{"formula": "gas-phase dissociative ionization e⁻ + AlBr3(py) → AlBr2(py) + Br⁺ + 2 e⁻", "case": "py: pyridine", "xc": "ωB97M-V//ωB97X-D3(BJ)", "remark": "not checked against measurements", "0 K thermochemical limit for the reaction [eV]": 16.32}
{"formula": "ion-pair production in the gas phase (e + SiHF2I → SiF2I⁺ + H⁻ + e)", "xc": "PBE0-D3(BJ)//ωB97X-D3(BJ)", "remark": "not checked against measurements", "0 K thermochemical limit for the reaction [eV]": 11.39}
{"formula": "reaction SiHCl3(g) + e⁻ → SiCl3⁻(g) + H(g)", "xc": "r2SCAN-D4//ωB97X-D3(BJ)", "remark": "not checked against measurements", "0 K thermochemical limit for the reaction [eV]": 0.99}
{"formula": "reaction PCl5(g) + e⁻ → PCl4⁻(g) + Cl(g)", "xc": "ωB97M-V//ωB97X-D3(BJ)", "remark": "not checked against measurements", "0 K thermochemical limit for the reaction [eV]": -1.35}
{"formula": "gas-phase dissociative ionization e⁻ + nPrCOOH → CH2C(O)OH⁺ (rearranged) + C2H5 + 2 e⁻", "case": "parent molecule: butyric acid", "xc": "ωB97M-V//ωB97X-D3(BJ)", "0 K thermochemical limit for the reaction [eV]": 11.77}
{"formula": "ion-pair production in the gas phase (e + SnF4(NH3) → SnF3(NH3)⁺ + F⁻ + e)", "xc": "PBE0-D3(BJ)//ωB97X-D3(BJ)", "remark": "not checked against measurements", "0 K thermochemical limit for the reaction [eV]": 9.17}
{"formula": "the gas-phase ion-pair formation e⁻ + SiMe(SH) → SiMe⁺ + SH⁻ + e⁻", "xc": "CCSD(T)//ωB97X-D3(BJ)", "remark": "not checked against measurements", "0 K thermochemical limit for the reaction [eV]": 8.53}
{"formula": "the gas-phase ion-pair formation e⁻ + WCl4(OH) → WCl3(OH)⁺ + Cl⁻ + e⁻", "xc": "r2SCAN-D4//ωB97X-D3(BJ)", "remark": "not checked against measurements", "0 K thermochemical limit for the reaction [eV]": 7.28}
{"formula": "dissociative ionization of gaseous TeHCl into TeCl + H⁺ + 2 e⁻ by electron impact", "xc": "r2SCAN-D4//ωB97X-D3(BJ)", "remark": "not checked against measurements", "0 K thermochemical limit for the reaction [eV]": 16.12}
{"formula": "the gas-phase dissociative ionization e⁻ + Se(NEtMe)(OH) → Se(NEtMe)⁺ + OH + 2 e⁻", "xc": "CCSD(T)//ωB97X-D3(BJ)", "remark": "not checked against measurements", "0 K thermochemical limit for the reaction [eV]": 10.11}
{"formula": "the gas-phase dissociative electron attachment e⁻ + Ga(CH2Ph)Cl2 → GaCl2 + CH2Ph⁻", "xc": "PBE0-D3(BJ)//ωB97X-D3(BJ)", "remark": "not checked against measurements", "0 K thermochemical limit for the reaction [eV]": 1.74}
{"formula": "the gas-phase dissociative ionization e⁻ + RhCp(thf) → RhCp + THF⁺ + 2 e⁻", "case": "thf: tetrahydrofuran", "xc": "PBE0-D3(BJ)//ωB97X-D3(BJ)", "remark": "not checked against measurements", "0 K thermochemical limit for the reaction [eV]": 9.78}
{"formula": "the gas-phase ion-pair formation e⁻ + Ir(PMe3) → Ir⁻ + PMe3⁺ + e⁻", "xc": "PBE0-D3(BJ)//ωB97X-D3(BJ)", "remark": "not checked against measurements", "0 K thermochemical limit for the reaction [eV]": 8.89}
{"formula": "electron-induced ion-pair dissociation of gaseous B(CF3)2 into CF3⁺ and B(CF3)⁻", "xc": "ωB97M-V//ωB97X-D3(BJ)", "remark": "not checked against measurements", "0 K thermochemical limit for the reaction [eV]": 11.14}
{"formula": "gas-phase dissociative electron attachment e⁻ + SnMe3(NEt2) → SnMe3 + NEt2⁻", "xc": "r2SCAN-D4//ωB97X-D3(BJ)", "remark": "not checked against measurements", "0 K thermochemical limit for the reaction [eV]": 1.79}
{"formula": "ion-pair production in the gas phase (e + NiOF → NiF⁺ + O⁻ + e)", "xc": "PBE0-D3(BJ)//ωB97X-D3(BJ)", "remark": "not checked against measurements", "0 K thermochemical limit for the reaction [eV]": 11.71}
{"formula": "gas-phase ion-pair formation e⁻ + SiH3CH2SiH2Me → CH3SiH2CH2SiH2⁺ (rearranged) + H⁻ + e⁻", "case": "parent molecule: 1,3-disilabutane", "xc": "PBE0-D3(BJ)//ωB97X-D3(BJ)", "remark": "not checked against measurements", "0 K thermochemical limit for the reaction [eV]": 9.38}
{"formula": "gas-phase DEA pathway of W(CO)5(PH3) with W(CO)4(PH3)⁻ as the ionic fragment and CO as the neutral fragment", "xc": "ωB97M-V//ωB97X-D3(BJ)", "remark": "not checked against measurements", "0 K thermochemical limit for the reaction [eV]": 0.22}
{"formula": "the gas-phase dissociative ionization e⁻ + Ru(EtCp)Me → RuMe + EtCp⁺ + 2 e⁻", "xc": "r2SCAN-D4//ωB97X-D3(BJ)", "remark": "not checked against measurements; a ground state's spin is unsure", "0 K thermochemical limit for the reaction [eV]": 11.56}
{"formula": "gas-phase dissociative ionization e⁻ + ScCl2(NEtMe) → ScCl2⁺ + NEtMe + 2 e⁻", "xc": "r2SCAN-D4//ωB97X-D3(BJ)", "remark": "not checked against measurements", "0 K thermochemical limit for the reaction [eV]": 10.72}
{"formula": "gas-phase dissociative ionization e⁻ + PdMe → Pd⁺ + CH3 + 2 e⁻", "xc": "B2GP-PLYP-D3(BJ)//ωB97X-D3(BJ)", "remark": "not checked against measurements", "0 K thermochemical limit for the reaction [eV]": 10.11}
{"formula": "gas-phase dissociative ionization e⁻ + InMe2(nBu) → InMe(nBu)⁺ + CH3 + 2 e⁻", "xc": "B2GP-PLYP-D3(BJ)//ωB97X-D3(BJ)", "remark": "not checked against measurements", "0 K thermochemical limit for the reaction [eV]": 8.14}
{"formula": "the gas-phase dissociative ionization e⁻ + WO2(NMe2)2 → WO2(NMe2)⁺ + NMe2 + 2 e⁻", "xc": "PBE0-D3(BJ)//ωB97X-D3(BJ)", "remark": "not checked against measurements", "0 K thermochemical limit for the reaction [eV]": 11.87}
{"formula": "the gas-phase dissociative electron attachment e⁻ + SH(OMe) → SH + OCH3⁻", "xc": "PBE0-D3(BJ)//ωB97X-D3(BJ)", "remark": "not checked against measurements", "0 K thermochemical limit for the reaction [eV]": 1.02}
{"formula": "gas-phase dissociative ionization e⁻ + MoO2Cl2(OMe2) → MoOCl2(OMe2) + O⁺ + 2 e⁻", "xc": "ωB97M-V//ωB97X-D3(BJ)", "remark": "not checked against measurements", "0 K thermochemical limit for the reaction [eV]": 19.13}
{"formula": "the gas-phase dissociative electron attachment e⁻ + HfCl4(NH3) → HfCl3(NH3) + Cl⁻", "xc": "ωB97M-V//ωB97X-D3(BJ)", "remark": "not checked against measurements", "0 K thermochemical limit for the reaction [eV]": 1.59}
{"formula": "dissociative ionization of gaseous HOCO into CO2 + H⁺ + 2 e⁻ by electron impact", "case": "parent molecule: hydroxyformyl radical", "xc": "PBE0-D3(BJ)//ωB97X-D3(BJ)", "remark": "not checked against measurements", "0 K thermochemical limit for the reaction [eV]": 13.62}
{"formula": "gas-phase ion-pair formation e⁻ + HfCl(OMe) → Hf(OMe)⁺ + Cl⁻ + e⁻", "xc": "B2GP-PLYP-D3(BJ)//ωB97X-D3(BJ)", "remark": "not checked against measurements; the spin-orbit correction may lower a closed shell slightly too much", "0 K thermochemical limit for the reaction [eV]": 7.81}
{"formula": "the gas-phase ion-pair formation e⁻ + Ta(NtBu)(NH2)3 → Ta(NtBu)(NH2)2⁺ + NH2⁻ + e⁻", "xc": "ωB97M-V//ωB97X-D3(BJ)", "remark": "not checked against measurements", "0 K thermochemical limit for the reaction [eV]": 10.10}
{"formula": "the gas-phase ion-pair formation e⁻ + SnH3Br → SnH3⁺ + Br⁻ + e⁻", "xc": "CCSD(T)//ωB97X-D3(BJ)", "remark": "not checked against measurements", "0 K thermochemical limit for the reaction [eV]": 7.73}
{"formula": "the gas-phase ion-pair formation e⁻ + AlH2Cl → AlH2⁺ + Cl⁻ + e⁻", "xc": "PBE0-D3(BJ)//ωB97X-D3(BJ)", "remark": "not checked against measurements", "0 K thermochemical limit for the reaction [eV]": 8.70}
{"formula": "TaOCl⁺ + Cl + 2e⁻ channel in electron ionization of gaseous TaOCl2", "xc": "ωB97M-V//ωB97X-D3(BJ)", "remark": "not checked against measurements", "0 K thermochemical limit for the reaction [eV]": 13.22}